Calculated properties

* antifluorite N2H8ReBr6: r2SCAN+rVV10 calculated Eg^dir 1.78 eV, calculated band gap in the presence of spin-orbit coupling 1.52 eV
* Rh2SmB2C (space group I4/mmm, no. 139): r2SCAN lightness (L*) 75, a* (CIELAB colour) 0.00, b* value -3, C* (CIELAB color) 3
* ordered Cs0.5Rb2.5O (space group Amm2, no. 38): r2SCAN+rVV10 Bader partial charge averaged over Cs sites 0.54 e, Bader partial charge averaged over Rb sites 0.48 e, Bader partial charge averaged over O sites -1.47 e
* Ba8PtAgAu2 (space group P2/m): r2SCAN D(EF) 0.78 per eV per atom
* C8H16O5Sn (space group C2/c, no. 15): r2SCAN+rVV10 shifted to the HSE06 gap direct optical absorption onset E_onset at 1 μm⁻¹ 4.85 eV, calculated absorption onset relative to the band gap 0.09 eV, direct optical absorption onset E_onset at 10 μm⁻¹ 5.30 eV, direct absorption coefficient at 589 nm 0.00 per μm, limiting efficiency of a 0.5-micrometre-thick solar cell based on the direct absorption spectrum 0.0 %
* C11H10N2O5 (space group P-1): r2SCAN+rVV10 second-order elastic constant C24 -0.4 GPa, second-order elastic constant C25 0.8 GPa, second-order elastic constant C26 -1.9 GPa, second-order elastic constant C34 4.3 GPa, second-order elastic constant C35 2.5 GPa, second-order elastic constant C36 1.3 GPa
* Mn4OF6 (space group P42/nmc, no. 137): r2SCAN+U formation energy per atom -2.77 eV/atom
* OsK4O4 (space group I4/m, no. 87): r2SCAN conduction-band density-of-states effective mass 21 m₀, conduction-band effective DOS at 300 K 2.4e+21 cm⁻³, energy of the next same-spin conduction band above the lowest conduction band 0.56 eV, valence-band density-of-states effective mass 35 m₀, effective valence band density of states (300 K) 5.3e+21 cm⁻³, separation of the two highest valence bands in the VBM spin channel 0.00 eV
* Sn4Rh4Sr3 (space group I-43m, no. 217): r2SCAN position of the reflectivity dip 390 nm, reflectance at the dip 36 %
* SnP2O3Cl8 (space group P-1, no. 2): HSE06 calculated Eg^dir 4.78 eV, calculated band gap in the presence of spin-orbit coupling 4.74 eV, calculated minimum vertical band gap in the presence of SOC 4.77 eV
* GaNi6Y2 (space group C2/m, no. 12): r2SCAN formation energy per atom -0.38 eV/atom
* Ca3YMg4 (space group P4/mmm): r2SCAN formation energy per atom -0.09 eV/atom